First-principles data

At the HSE06@PBE level, In2TeSe [No. 186] shows a calculated electronic band gap of 0.67 eV.
At the DFT (PBE) level, WMo2Si6 [No. 71] shows a near-Fermi-level density of states (DOS, window half-width ≈ 0.2 eV) of 0.082 states/eV per atom.
According to revPBE+D3(BJ), the V_P^0 defect in Al2PSb [No. 115] (32-atom simulation cell, with respect to the elemental phases) (remark: doubtful: it includes the strain energy of another functional's geometry) has a formation energy of 4.18 eV.
According to DFT (r2SCAN), the V_Rb^0 defect in RbAgF3 [No. 221] (cell size N_atoms = 35) has an average displacement of first-nearest-neighbor atoms away from the defect site of 0.113 Å and a greatest distance moved by any host atom of 0.120 Å.
At the DFT (PBEsol) level, a neutral O vacancy (next to 3 Sc and 1 Zn) in ScZnAlO4 [R3m] (under -3% of biaxial strain in the (0001) plane (on the ordered crystal's own axes), 28-atom cell, from the pure elements) shows a formation energy of 5.54 eV.
At the HSEsol level, tetragonal PbTiO3 [P4mm] shows a calculated electronic band gap of 3.22 eV.
At the DFT (PBEsol) level, Pt2LiAg3H4 [No. 5] shows an average distance from Ag to the nearest atom of 1.911 Å.
According to DFT (PBEsol), the (100) surface of Rb4PCl [Pmn21] (10.7 Å film) has an avg. NN distance rNN of 3.226 Å, a slab thickness d between the centres of the outermost atoms of 9.004 Å and a minimum atomic pair distance r_min of 3.160 Å.
At the DFT (PBEsol) level, the Ge_Si defect in 3R-calcium disilicide (-1.2% (0001) epitaxial strain, dopant fraction 1/32) (remark: doubtful) shows a near-Fermi-level density of states (DOS, window half-width ≈ 0.4 eV) of 0.225 states/eV per atom.
According to DFT (PBE), the (110) RbNaHI surface [No. 99] (d_slab = 9.2 Å) has a calculated min. direct gap of 3.294 eV.
At the SevenNet-0 (machine-learned potential) level, Ni5Pd3Ag2Cu2In4 [Cm] shows a volume of 15.1 Å^3/atom.
At the DFT (PBEsol) level, the (110) surface of ScInAl2N4 [Imma] (10.8 Å film) shows an avg. NN distance rNN of 2.080 Å, a slab thickness d between the centres of the outermost atoms of 8.991 Å and a minimum atomic pair distance r_min of 1.968 Å.
At the DFT (PBEsol) level, GaAl4P4As [No. 160] shows a reciprocal of the direction-averaged inverse hole effective mass of 0.322 m₀, an isotropic shear modulus μ (Hill approximation) of 45.56 GPa, a Young's modulus E in the Hill approximation of 115.6 GPa, a c11 of 152.8 GPa and a c12 of 53.05 GPa.
At the PBE+D3(BJ) level, the P_Ga^0 defect (site 2 of 5) in Ga5AlP6 [No. 156] (36-atom simulation cell, with respect to the elemental phases) (remark: doubtful: it includes the strain energy of another functional's geometry) shows a formation energy of 2.61 eV.
At the AM05 level, the Te_Sb^0 defect (site 1 of 3) in a sheet of BiSb3Te6 (cell size N_atoms = 20) (remark: doubtful) shows a net spin magnetisation per cell of 0.280 μB and a largest atomic spin magnetic moment of 0.106 μB.
According to HSEsol, the (100) face of HfTiO4 (hafnium titanate) [No. 31] (d_slab = 5.9 Å) has a calculated min. direct gap of 5.740 eV.
At the DFT (PBE) level, TaNbO5 [Cm] shows a volume of 14.2 Å^3/atom.
According to PET-MAD-S 1.6 (machine-learned potential), the (010) Ga3AlAs4 surface [No. 8] (d_slab = 10.2 Å) has a surface formation energy of 0.73 J/m2.
According to PBE+D3(BJ), the As_Se defect in Sn3S4Se2 [No. 164] (sublattice concentration 1/8) has a calculated E_LUMO − E_HOMO of 0.000 eV and a calculated widest gap in the density of states around EF of 0.214 eV.
According to DFT (PBEsol), MoW2Re [No. 40] has a mean bond length at the Mo site for 14-fold coordination of 2.899 Å.
At the DFT (PBE) level, the (101) L10 PdPt surface (d_slab = 13.5 Å) shows an E_vac − EF of 5.47 eV.
At the DFT (PBEsol) level, HfZr2O6 [No. 5] shows a volume of 24.9 Å^3/atom.
At the r2SCAN+rVV10 level, the (001) surface of PdSi [Pmmn] (5.0 Å film) shows a near-Fermi-level density of states (DOS, window half-width ≈ 0.2 eV) of 0.396 states/eV per atom.
According to PET-OMat-S (machine-learned potential), InGaN2 [No. 31] has a B0 of 138 GPa.
According to DFT (PBE), Hf2Ti2CN [Pm] has a B0 of 186 GPa.
At the DFT (PBE) level, a sheet of CdZnCl4 [P2/m] (2 layers) shows an electron affinity χ of 3.92 eV.
At the PW91 level, ZnCdTe2 [No. 115] shows a volume of 32.8 Å^3/atom.
At the DFT (PBEsol) level, the (010) PtAu3 surface [No. 12] (d_slab = 4.3 Å) shows a surface formation energy of 1.57 J/m2.
According to PBE+D3(BJ), a neutral Se vacancy in Zr2S3Se [P-3m1] (36-atom cell, from the pure elements) has a formation energy of 3.00 eV.
According to DFT (PBE), a two-dimensional crystal of Hf3ZrS4Se4 [No. 156] (1-layer-thick film) has a calculated min. direct gap of 0.586 eV.
According to HSE06@PBE, the (100) PbSbO2Br surface [No. 107] (d_slab = 5.9 Å) has an electron affinity χ of 3.93 eV.
According to DFT (r2SCAN), Zr3NbMo2N6 [No. 8] has a mean bond length at the Mo site for 6-fold coordination of 2.298 Å.